Simulation summary

r2SCAN+D3(BJ)-ATM predicts that the (10-10) ordered CuIn0.5Al0.5O2 surface (space group P-3m1) (8.0 Å slab) has an ionization potential of 4.82 eV.